DFT results

Q: What does DFT (PBEsol) give for ordered Mn2FeIn0.5Ga0.5 [Pmmm, #47] (cell parameters taken from Mn4Fe2AlGa)?
A: The density of states within about 0.2 eV of the Fermi level is 0.814 states/eV per atom, the spin polarisation near the Fermi level is 2.74 % and the largest spin moment on one atom is 2.057 μB.